Calculated properties

compound	space group	system	method	remark	result
capture of a free electron by vapor-phase ZrCl4(AsH3) with dissociation to ZrCl4⁻ + AsH3	-	-	B2GP-PLYP-D3(BJ)//ωB97X-D3(BJ)	not checked against measurements	0 K thermochemical limit for the reaction -1.09 eV
gaseous TeH(CF3)⁺	-	doublet, cation of: hydrido(trifluoromethyl)tellurium	ωB97X-D3(BJ)	-	net Hirshfeld charge on the Te atom 0.75 e; net Hirshfeld charge on the H atom 0.09 e; sum of Hirshfeld atomic charges over the CF3 group 0.16 e; unpaired spin population on tellurium from Hirshfeld analysis 0.96; unpaired spin population on hydrogen from Hirshfeld analysis 0.01; Hirshfeld α − β electron population of the CF₃ ligand 0.03
bare W(110)	-	ordered monolayer of the alkyne C20H38 (R-C≡CH → RCC* + ½ H2, R = octadecyl)	rev-vdW-DF2	this kind of calculation missed its lab check	surface coverage that minimizes the energy per molecule (out of 3.54, 4.04 and 4.72) 3.54 molecules/nm²
zinc-blende InP	F-43m	Te on P's site, charge +1, no free-carrier scattering, 1e20 defects/cm³	r2SCAN + T-matrix and Boltzmann transport	this method missed its lab check on dopants that give free carriers; the defect's scattering is probably a little low	phonon heat conductivity at a temperature of 200 K 35.8 W m-1 K-1; phonon heat conductivity at a temperature of 400 K 19.9 W m-1 K-1; phonon heat conductivity at a temperature of 600 K 13.6 W m-1 K-1
the reaction AlH(CH3)Cl* → AlH(CH3)* + Cl* on Al-terminated RuAl(100)	-	-	optB88-vdW//rev-vdW-DF2	the same calculation in rev-vdW-DF2 missed its lab check	forward activation barrier from the adsorbed reactant 0.59 eV; apparent activation barrier, referenced to the gas-phase reactant -1.70 eV
organosilicate glass (SiCOH) with one methyl group to three Si (modelled as Si30C10O55H30)	-	reaction Si-O + NH3 → Si-NH2 + H-O of one molecule with one Si-O bond, at one 1.62 Å bond picked for a low transition state, with the attacked Si bonded to 4 O, and the leaving O to 2 Si at an angle of 122° to the bond	PBE0-D3(BJ) on r2SCAN+rVV10 geometries	the glass is a bond-switching model; the starting state may be no true minimum	calculated Γ-point electronic gap of the cell in the initial state (molecule in place, not yet reacted) 6.79 eV
iridium in place of an zirconium atom in amorphous Zr41Si11N48	-	mean over sites	DFT-r2SCAN	not checked against measurements; a learned potential made the glass; some hops don't start from their lowest state; other atoms move most in some hops; sites were chosen for an easy hop of the host's atom	vacancy-mediated migration barrier into an adjacent Zr vacancy 1.85 eV
gaseous B(tBu)Cl2⁺	-	doublet, cation of: (tert-butyl)dichloroborane	ωB97X-D3(BJ)	-	net Hirshfeld charge on the B atom 0.24 e; total Hirshfeld charge of the C(CH₃)₃ moiety 0.53 e; Hirshfeld charge on each Cl atom 0.11 e; unpaired spin population on boron from Hirshfeld analysis 0.20; Hirshfeld spin population on the tert-butyl ligand 0.63; Hirshfeld atomic spin population of each Cl 0.09